DFT results

Task: estimate the r2SCAN+rVV10 result for orthorhombic CsHTe (No. 38).
Answer: nearest neighbours (H–H) 0.75 Å, nearest neighbours (Te–Te) 2.81 Å and nearest neighbours (Cs–H) 3.24 Å

Q: What does r2SCAN+rVV10 give for triclinic C8H14ClN3O4 (No. 2)?
A: The nearest neighbours (H–O) is 1.01 Å, the nearest neighbours (H–N) is 1.04 Å, the nearest neighbours (C–H) is 1.08 Å, the nearest neighbours (C–O) is 1.21 Å, the nearest neighbours (C–N) is 1.35 Å and the nearest neighbours (H–Cl) is 1.95 Å.

Task: estimate the r2SCAN+rVV10 result for orthorhombic RbZnIF2 (No. 63).
Answer: nearest neighbours (Zn–F) 2.01 Å, nearest neighbours (Zn–I) 2.58 Å and nearest neighbours (Rb–F) 2.89 Å

Task: estimate the r2SCAN+rVV10 result for monoclinic Fr2SnTeSe2 (No. 12).
Answer: nearest neighbours (Sn–Se) 2.47 Å, nearest neighbours (Sn–Te) 2.69 Å and nearest neighbours (Fr–Se) 3.56 Å

Task: estimate the r²SCAN result for orthorhombic Hf2TiC2 (No. 59).
Answer: nearest neighbours (Ti–C) 2.10 Å and nearest neighbours (Hf–C) 2.22 Å

Task: estimate the r²SCAN result for rhombohedral Mg3Pd4Bi (No. 166).
Answer: nearest neighbours (Mg–Pd) 2.69 Å and nearest neighbours (Pd–Bi) 2.85 Å

Q: What does r2SCAN+U give for rhombohedral UCmO4 (No. 166)?
A: The nearest neighbours (U–O) is 2.14 Å and the nearest neighbours (Cm–O) is 2.44 Å.

Task: estimate the r²SCAN result for monoclinic CaAg2RuF8 (No. 10).
Answer: nearest neighbours (Ru–F) 1.89 Å, nearest neighbours (Ca–F) 2.21 Å and nearest neighbours (Ag–F) 2.33 Å

Task: estimate the r²SCAN result for orthorhombic Ti5Ir6Al (No. 71).
Answer: nearest neighbours (Ir–Al) 2.59 Å and nearest neighbours (Ti–Ir) 2.63 Å

Task: estimate the r2SCAN+rVV10 result for triclinic C20H28N6O6 (No. 2).
Answer: nearest neighbours (H–N) 1.01 Å, nearest neighbours (H–O) 1.02 Å, nearest neighbours (C–H) 1.08 Å, nearest neighbours (C–O) 1.22 Å and nearest neighbours (C–N) 1.33 Å

Task: estimate the r²SCAN result for Pd4Au4In (I4/mmm).
Answer: nearest neighbours (Pd–In) 2.82 Å and nearest neighbours (Pd–Au) 2.83 Å

Task: estimate the r2SCAN+rVV10 result for monoclinic C7H15ClN2O (No. 4).
Answer: nearest neighbours (H–O) 0.99 Å, nearest neighbours (C–H) 1.09 Å, nearest neighbours (C–N) 1.16 Å and nearest neighbours (H–Cl) 2.06 Å